Calculated properties

zinc blende GaN with Zn on 16.7% of the cation sites and Ge on 16.7% of the cation sites, stress-free, one quasi-random Ga32Zn8Ge8N48 cell by HSE06 on r2SCAN+rVV10 geometries (remark: this method missed its lab check) => calculated band gap (counting any defect levels) 2.47 eV
monoclinic (P21/c) Hf0.75Zr0.25O2 with Mg on 6.25% of the cation sites and compensating vacancies on 3.12% of the O sites, stress-free, one quasi-random Hf23Zr7Mg2O62 cell by r²SCAN (remark: not checked against measurements) => calculated band gap (counting any defect levels) 4.16 eV